First-principles data

## O segregated at the Σ9 (221)[1-10] symmetric tilt grain boundary in fcc Cu, 0.77 nm² per solute atom
r2SCAN meta-GGA results
remark: not checked against measurements
FS segregation energy with the solute in its most stable site on either fracture surface, interstitial site in bulk Cu as zero (negative = bound): -2.15 eV